Calculated properties

Compound; Space group; System; Functional; Remark; Result; measured
Ba₃LaO₄(100) surface; I4/mmm; 8.0 Å thick; DFT (r2SCAN); -; surface energy γ 0.44 J/m²; -
LaAuCuGa₂; P4/nmm; -; DFT (LDA); -; D(E) averaged from about 0.2 eV below to about 0.2 eV above E_F 0.606 states/eV per atom; -
CsSnSb; C2/m; neutral Cs vacancy, 36-atom cell, from the pure elements; hybrid DFT (HSE06); doubtful: it includes the strain energy of another functional's geometry; defect formation energy 1.51 eV; -
Hf₃S₂Se₂Te₂; C2; neutral Hf monovacancy (VHf) (site 1 of 3), 27-atom simulation cell, with respect to the elemental phases; HSE06+D3(BJ); doubtful: it includes the strain energy of another functional's geometry; defect formation energy 7.05 eV; -
Pd2P; Fm-3m; -; AM05; doubtful: it includes the strain energy of another functional's geometry; E_f -0.44 eV per atom; -
Y₃RhAl₃Sn₂(101̄0) surface; P6̄2m; 12.4 Å thick; DFT (PBEsol); -; surface energy γ 1.17 J/m²; -
MgPt₈(110) surface; I4/mmm; 11.7 Å thick; DFT (r2SCAN); -; D(E) averaged from about 0.2 eV below to about 0.2 eV above E_F 1.022 states/eV per atom; -
wurtzite-stannite CZGS; Pmn2₁; substitutional Si on the Ge site (SiGe), substitution level 1/4; DFT (LDA); -; "calculated largest energy gap near the Fermi level 0.754 eV; calculated HOMO-LUMO gap 0.754 eV"; undoped Cu2ZnGeS4 (wurtz-stannite, Pmn21): band gap = 2.25 eV (direct)
Cs₃ReO₄; I4̄2m; -; DFT (r2SCAN); -; m_h* (harmonic average over directions) 3.176 m_e; -
ordered EuAgP₀.₅As₀.₅; P6̄m2; neutral P-on-As antisite defect (PAs), periodic cell with 24 atoms; DFT (PBEsol); -; "average outward relaxation of the first-neighbor shell around the defect -0.069 angstrom; maximum displacement of a host atom from its unrelaxed position 0.069 angstrom"; -
Hf₃Mn₂Pd(110) surface; P4/mmm; 9.0 Å thick; hybrid DFT (HSE06); doubtful: the cells may differ in a second way, such as a distortion that only some of them made, so their differences needn't come from the stated change; WF 4.09 eV; -
TiSnS₄(001) surface; P2₁/c; 9.1 Å thick; hybrid DFT (HSE06); -; calculated minimum direct band gap 1.052 eV; -
Nb₂NiGe₂(100) surface; C2/m; 4.3 Å thick; HSE12s; -; calculated bandgap energy 0.00 eV; -
TaW₃Mo₂N₆; P3m1; neutral N monovacancy (VN) (site 3 of 6), periodic cell with 48 atoms; r²SCAN+D3(BJ); -; D(E) averaged from about 0.4 eV below to about 0.4 eV above E_F 0.622 states/eV per atom; -
ordered Cd₀.₅Hg₀.₅Se₀.₅Te₀.₅; P3m1; neutral Cd-on-Hg antisite defect (CdHg) (next to 4 Te), 48-atom simulation cell, with respect to the elemental phases; r²SCAN+D3(BJ); -; defect formation energy -0.71 eV; -
Hf₂N₂O(010) surface; P2₁/m; 6.8 Å thick; BEEF-vdW; doubtful: it includes the strain energy of another functional's geometry; surface energy γ 1.54 J/m²; -
AuCu₄(110) surface; I4/mmm; 7.7 Å thick; hybrid DFT (HSE06); -; D(E) averaged from about 0.2 eV below to about 0.2 eV above E_F 0.224 states/eV per atom; -
VSiC2; P3m1; neutral V interstitial, 48-atom cell, from the pure elements; r²SCAN+D3(BJ); doubtful: it includes the strain energy of another functional's geometry; defect formation energy 0.79 eV; -
LaZrTaN₃; P2₁/m; substitutional P on the N site (PN) (4-fold site), substitution level 1/12; DFT (r2SCAN); -; "unit cell dimension a 5.887 angstrom; cell length b 3.374 angstrom; unit-cell edge length c 8.667 angstrom; average bond length at the dopant site (4 nearest neighbors) 2.469 angstrom; atomic volume change ΔΩ/Ω_0 4.426 %"; -
ZnMoF₆(112̄0) surface; R3̄; 10.4 Å thick; r²SCAN+rVV10; -; surface energy γ 0.75 J/m²; -
TaAu₅(101̄0) surface; P6̄2m; 8.5 Å thick; HSE12s; doubtful: it includes the strain energy of another functional's geometry; surface energy γ 1.39 J/m²; -
stannite Cu₂CdSiTe₄; -; -; MS0; -; "calculated largest energy gap near the Fermi level 0.698 eV; calculated HOMO-LUMO gap 0.698 eV"; -
La₂YNi₂B₂N₃; I4/mmm; -; PBEsol+DMFT; -; "largest local d moment surviving at long times in the paramagnet 0.018 Bohr magnetons; maximum instantaneous local moment of a d shell 0.759 Bohr magnetons; quasiparticle mass enhancement factor m*/m_b 1.013"; -
Na₂CaGeBr₆; R3; substitutional Te on the Br site (TeBr) (site 1 of 2), substitution level 1/18; DFT (PBEsol); -; "net spin magnetisation per cell 1 Bohr magnetons; largest atomic spin magnetic moment 0.456 Bohr magnetons"; -